Simulation summary

PBEsol gives the band of the O-H stretch of hydrogen-bonded OH bonded to Hf and Si (the lower in wavenumber of 2 such; one mode per cell) at the reacting site after the step O-H* + HfCl4 → O-HfCl3* + HCl on hydroxylated α-quartz SiO2(10-10) with 7.6 vicinal Si–OH per nm² (lateral cell size 1.3 nm²) (remark: the product may have lower forms) an average length of the bonds undergoing the stretching vibration of 1.009 Å. PBEsol predicts that the band of the N-H stretch of hydrogen-bonded NH bonded to two Si (one mode per cell) at the reacting site after the step N-H* + SiMe3(NMe2) → N-SiMe3* + HNMe2 on (10-10) surface of β-Si3N4 bearing 4.5 NH2 and 4.5 NH per square nanometer (lateral cell size 1.3 nm²) (remark: the product may have lower forms) has an average length of the bonds undergoing the stretching vibration of 1.041 Å.